At the HSE06 level, a neutral Se vacancy in Y2CuSe in P21/m (32-atom cell) shows a density of states within about 0.4 eV of the Fermi level of 0.535 states/eV per atom.